amorphous InGaZnO4 with a low mass density of 5.53 g cm⁻³, O atom (bonded to 2 In and 1 Zn; to 3 In and 1 Zn without the defect; 2.26 Å from the defect) at an O vacancy (charge 0; the missing O was bonded to 3 In and 1 Ga; nearest metals In at 2.2 Å, Ga at 2.2 Å, In at 2.4 Å, In at 2.8 Å and In at 3.0 Å) by r2SCAN meta-GGA (remark: not checked against measurements; a learned potential made the glass; with the core hole its sign may differ) -> initial-state O 1s core-level shift (CLS) from the mean O binding energy in the defect-free film 0.15 eV, change in the atom's initial-state O 1s binding energy on introducing the defect 0.38 eV